DFT results

Task: estimate the r2SCAN result for Cs2EuF6 [P-3m1].
Answer: me* in the ab plane 32 m0

Task: estimate the r2SCAN result for AlNiPt [I4mm].
Answer: hyperbolic bandwidth 0.00 eV and avg. Im ε_inter for λ from 800 to 2500 nm 35

Task: estimate the r2SCAN+U shifted to the HSE06 gap result for F8Li2SrU [I-4].
Answer: refractive index extrapolated to infinite wavelength 1.50, ε_inf 2.26, n at 589 nm 1.51, Δn (long-wavelength limit) 0.025, birefringence at a wavelength of 589 nm 0.027 and Abbe's number 77

Q: What does r2SCAN give for Ag3S6SnY2 [C2/m]?
A: The interband contribution to ε2 at 0.5 eV is 0.00, the interband contribution to ε2 at 0.75 eV is 0.31, the interband contribution to ε2 at 1 eV is 0.99, the interband contribution to ε2 at 1.25 eV is 3.1, the interband contribution to ε2 at 1.5 eV is 4.6 and the interband contribution to ε2 at 2 eV is 3.5.

Q: What does r2SCAN give for Ag12AlMg3 [P4/mmm]?
A: The Re εr at 633 nm wavelength is -15 and the ε2 at 633 nm is 1.8.

Q: What does HSE06 give for Au2CaSe4Sn [I222]?
A: The calculated Eg is 1.79 eV.

Q: What does r2SCAN give for Bi3CmO6 [R3]?
A: The local magnetic moment on Cm is 6.38 Bohr magnetons.

Task: estimate the r2SCAN result for Ge2InMgSr [I-4m2] (remark: metallic, and in good metals electrons carry most of the heat).
Answer: Pugh ratio (K/G) 2.45, longitudinal wave speed cL 3.92 km/s, transverse sound velocity 2.02 km/s, mean sound velocity vm 2.26 km/s, Debye temperature 232 K and κL,min 0.53 W/(m K)